Co3 Na2 S6 (#162)
functional: r²SCAN
energy of formation: -0.71 eV/atom

Ge1 P1 (#123)
functional: r2SCAN+D4
energy of formation: 0.08 eV/atom
experiment: Ge1 P1 (C2/m): formation enthalpy -21 kJ/mol (298.15 K)

Ba1 Fe4 S5 (#74)
functional: r2SCAN+rVV10
energy of formation: -0.91 eV/atom

IrOF2 (C2/c)
functional: r²SCAN
volume: 11.7 Å³/atom

Sb1 Sn1 Ti2 (#187)
functional: r²SCAN
volume: 22.2 Å³/atom

Ca3Mn2Ni7 (R3m)
functional: r²SCAN
largest atomic moment: 3.69 μB
magnetisation: 0.65 T
size of the spin polarisation at Fermi level: 40 %
lead of parallel spins over the best other order: 25.9 meV per magnetic atom

B3 Be1 O6 Rb1 (#174)
functional: r2SCAN+rVV10
density: 2.70 g/cm³
cohesive energy: 6.34 eV/atom

Br1 Cl1 Sr1 (#62)
functional: HSE06
computed least direct gap: 6.14 eV

Ba1 K1 S4 V1 (#11)
functional: GGA-PBE
density: 2.81 g/cm³
energy above competing phases: -42 meV/atom
cohesive energy: 4.31 eV/atom

Fe1 K2 Se2 (#72)
functional: r2SCAN+rVV10
net moment: 0.00 μB/atom

Nb1 S4 Tl3 (#217)
functional: r2SCANh
computed band gap: 3.30 eV
experiment: optical gap 2.5 eV (optical transmittance edge)

As1 Ir1 Zr1 (#62), ISPIN = 1
functional: GGA-PBE
energy of formation: -0.89 eV/atom

C1 Mg1 N2 (#166)
functional: r²SCAN
electronic permittivity: 3.22

Mn(CN)2 (P42nm)
functional: HSE06
computed least direct gap: 5.23 eV

Cu1 F5 Li1 Ni1 (#15)
functional: r2SCAN+U
computed least direct gap: 1.86 eV

F12 Ni3 Sr2 (#148)
functional: r2SCAN+U
volume: 13.1 Å³/atom

B1 Li1 O2 (#33)
functional: r²SCAN
density: 2.88 g/cm³
cohesive energy: 5.93 eV/atom
experiment: B1 Li1 O2 (P21/c): density 2.223 g/cm³ (298 K)

Fe3 O4 (#12)
functional: HSE06
computed least direct gap: 0.32 eV
density: 5.13 g/cm³
experiment: Fe3 O4 (inverse spinel, Fd-3m): density 5.2 g/cm³

CsSrF3 (Pnma)
functional: r²SCAN
density: 4.30 g/cm³
energy above competing phases: 15 meV/atom
cohesive energy: 4.69 eV/atom

2H-GaAs
functional: r2SCAN+rVV10
energy of formation: -0.43 eV/atom
experiment: GaAs (F-43m): formation enthalpy -17 kcal/mol (298 K)

Ca2Pd4GeSb (Pmn21)
functional: GGA-PBEsol
net moment: 0.00 μB/atom

CdNiF5 (P-1)
functional: HSE06
narrowing of the HSE06 gap on aligning the spins: 0.79 eV
HSE06 gap with parallel spins: 2.31 eV

Co1 Rh2 Zn1 (#225)
functional: r²SCAN
lead of parallel spins over the best other order: 80 meV per magnetic atom

Ba3 Fe1 O5 (#72)
functional: r2SCAN+U
energy of formation: -2.51 eV/atom